compound; symmetry; system; measured; theory; remark; calculated band gap [eV]
monoclinic Ag1 As2 Na5; C2/m, no. 12; -; -; MN12-L; -; 0.7
monoclinic Ag1 B1 S2; C2/c, no. 15; (001) facet, 11.6 Å slab; -; HSEsol; -; 2.8
trigonal Cl6 Li1 Rb2 Ti1; P-3m1, no. 164; (10-10) facet, 12.1 Å slab; -; DFT-HSE06; doubtful: the cells may differ in a second way, such as a distortion that only some of them made, so their differences needn't come from the stated change; 2.7
monoclinic Br6 K2 Ru1; C2/m, no. 12; -; -; r2SCAN+D3(BJ); -; 0.2
tetragonal Ga1 Ni1 Zr4; P4/mcc, no. 124; -; -; WC; -; 0.0
rhombohedral F3 Hg1 Na1; R3c, no. 161; (11-20) facet, 8.8 Å slab; -; DFT-PBEsol; -; 2.1
tetragonal Cu1 Zr2; I4/mmm, no. 139; (110) facet, 4.5 Å slab; bulk Cu1 Zr2 (I4/mmm): band gap = 0 eV (a metal, no gap); DFT-PBEsol; -; 0.0
tetragonal Rh3 Ru1; I4/mmm, no. 139; (100) facet, 3.8 Å slab; -; DFT-HSE06; -; 0.0
triclinic indium sesquitelluride; P1, no. 1; freestanding sheet, 1-layer-thick film; bulk In2Te3 (high-temperature, sphalerite, F-43m): band gap = 1.04 eV (298 K); HSE06+D3(BJ); -; 1.4
monoclinic Au2 Cu2 Pd1 Zn2; C2/m, no. 12; (001) facet, 6.3 Å slab; -; DFT-HSE06; -; 0.0
rhombohedral Br3 Cs1 In1; R-3, no. 148; (10-10) facet, 9.4 Å slab; -; HISS; -; 2.2
monoclinic ordered Si0.5Ge0.375Sn0.125; Cm, no. 8; -; -; DFT-HSE06; -; 0.4